Simulation summary

Q: What does r²SCAN+rVV10, against HSE06's band edges give for Cr on the Ga site (CrGa) in monoclinic AgGaTeS (Cc)?
A: The defect's donor level, below the conduction-band bottom is 1.36 eV, the defect's acceptor level, above the valence-band top is 0.99 eV, the defect's deepest level, from the nearer band edge is 0.64 eV, the peak of the defect's emission is 0.81 eV and the defect's classical barrier to capture is 0.93 eV.

Task: estimate the r²SCAN, against HSE06's band edges result for Sc on Mg's site in post-perovskite MgGeO3 (Cmcm).
Answer: defect's donor level, below the conduction-band bottom 0.02 eV and defect's deepest level, from the nearer band edge 0.02 eV

Task: estimate the r²SCAN+rVV10, against HSE06's band edges result for Tl on the Zn site (TlZn) in cubic ordered ZnTe0.75Se0.25 (P-43m).
Answer: defect's donor level, below the conduction-band bottom 0.82 eV, defect's acceptor level, above the valence-band top 1.40 eV, defect's deepest level, from the nearer band edge 0.82 eV, peak of the defect's emission 0.94 eV and defect's classical barrier to capture 0.68 eV

Task: estimate the r²SCAN, against HSE06's band edges result for an interstitial Ni atom (Ni_i) in monoclinic ordered Sc0.25Ga0.75N (Cm).
Answer: defect's donor level, below the conduction-band bottom 1.01 eV and defect's deepest level, from the nearer band edge 1.01 eV